First-principles data

conversion of SiCl* + H* to HCl* + Si* over δ-Ni2Si(100) with Ni termination (b the shortest axis, c the longest); harmonic transition-state theory on optB88-vdW//rev-vdW-DF2 (remark: the same calculation in rev-vdW-DF2 missed its lab check on barriers; the surface itself rearranges); log10 of the reverse rate constant in s⁻¹ at 300 °C, per site at unit coverages 9.1
phosphosilicate glass with one P to eight Si (modelled as Si32P4O74), reaction P-O + NH3 → P-NH2 + H-O of one molecule with one P-O bond, at one 1.55 Å bond picked as typical, with the attacked P bonded to 4 O, and the leaving O to 1 P and 1 Si at an angle of 147° to the bond, at the transition state; r²SCAN+rVV10 (remark: the glass is a bond-switching model); ν_imag (rest of the glass frozen) 280 cm⁻¹; d(P–O) between the attacked and leaving atoms 2.41 Å; P···N separation of the attacked centre and the guest molecule's N 1.74 Å; separation between the incoming molecule's N and the transferred H 1.10 Å; O(leaving)–H(transferred) distance 1.49 Å
otherwise H-passivated Si(001)-(2×1) surface, band of the Si-C stretch of CH bonded to C and Si (mixed with the motion of the slab's own bonds; 2 modes per cell) at the reacting site after the step C2H2(g) → C2H2* (at the two atoms of one dimer (bare Si and bare Si)), 2.4 nm² surface cell; r²SCAN+rVV10 (remark: the product may have lower forms); ⟨d⟩ of the stretching bonds 1.898 Å; Cartesian harmonic force constant k coupling the two atoms along their bond 12.5 eV/Å²; portion of the band attributable to the stated motion 62 %
an O vacancy with 2 N in place of 2 O beside it near the interface of amorphous Al2O3 on bixbyite In2O3(001), 0.1 Å into the amorphous Al2O3 from interface 1; r2SCAN meta-GGA (remark: one site in one model; includes a wider rearrangement of the stack; the same calculation in HSE06 missed its lab check); +2/0 thermodynamic transition level with respect to the VBM of bixbyite In2O3 0.94 eV
aqueous conversion of [MoF(OH)4(H2O)]⁻ (octahedral, triplet) to [MoF(OH)4]⁻ (trigonal bipyramidal, triplet), balanced with H2O(l); ωB97M-V/SMD//B3LYP-D4 with 12 explicit outer waters and a learned potential's vibrations (remark: not checked against measurements; unsure by about 10 kJ/mol); standard ΔG at 25 °C 10.0 kJ/mol
amorphous SiO2 with 4.1 OH/nm², band of the bend of OH bonded to Si (the 4th highest in wavenumber of 4 such; 4 modes per cell) at the reacting site before the step O-H* + HfCl4 → O-HfCl3* + HCl, 1.5 nm² surface cell; r²SCAN+rVV10 (remark: one small patch, and a learned potential made the glass); portion of the band attributable to the stated motion 67 %
Bi-substituted SiGe (F-43m, 3.7% Bi occupancy on the Si site, 8.7×10²⁰ cm⁻³), neutral dopants arranged periodically in an ordered alloy, fixed undoped r2SCAN cell, without spin-orbit interaction; HSE06 on r²SCAN geometries (remark: not checked against measurements); number of conduction-band electrons per donor 1; calculated band gap of the pristine host 1.100 eV
the reaction SiCl3I* → SiCl3* + I* on Si-terminated C54-TiSi2(111); r²SCAN+rVV10//rev-vdW-DF2 (remark: the same calculation in rev-vdW-DF2 missed its lab check); activation energy from the adsorbed reactant 0.35 eV; E_a,app (from the gas-phase reactant) -0.12 eV
amorphous AlN, reaction Al-N + H2 → Al-H + H-N of one molecule with one Al-N bond, at one 1.97 Å bond picked as typical, with the attacked Al bonded to 4 N, and the leaving N to 4 Al at angles of 89°, 107° and 112° to the bond; r²SCAN on r²SCAN+rVV10 geometries (remark: not checked against measurements; a learned potential made the glass; the search is unsure in glasses with a metal); relative energy ΔE of the reactant complex (free gas + empty glass = 0) 1.39 eV
amorphous multicomponent oxide with In, Ga and Zn cations in a mole ratio of 1:3:2, Ga atom (bonded to 5 O; to 4 O without the defect; 2.43 Å from the defect) at interstitial H (charge -1; as a hydroxyl; nearest metals Ga at 2.4 Å, Zn at 2.6 Å, In at 2.9 Å, Zn at 3.0 Å and Zn at 3.0 Å); HSE06 on r²SCAN geometries (remark: such values missed their lab check; a learned potential made the glass; metals trap two of the electrons, and in HSE06 such forms are almost never as stable as charge +1; includes a lasting rearrangement of the glass); ⁷¹Ga quadrupolar coupling constant C_Q 19.2 MHz
otherwise bare GaN(10-10) with its in-plane lattice constants changed by −3.0%, reaction H* + H* → H2(g) (recombinative desorption) at two bonded surface atoms (Ga-H and N-H), 1.24 nm² supercell; r²SCAN+rVV10; ZPE correction to E_a -0.16 eV; ZPE correction to the reaction energy, with separated products as the final state -0.24 eV
amorphous multicomponent oxide with In, Ga and Zn cations in a mole ratio of 4:1:1, O atom (bonded to 2 In and 2 Zn; 2.63 Å from the defect) at an O vacancy holding two H (charge 0; as two H on metals; the missing O was bonded to 2 In, 1 Ga and 1 Zn; nearest metals Ga at 2.0 Å, In at 2.4 Å, Zn at 2.4 Å, In at 2.5 Å and In at 3.2 Å); HSE06 on r²SCAN geometries (remark: such values missed their lab check; a learned potential made the glass); ¹⁷O NMR quadrupolar coupling parameter C_Q 3.12 MHz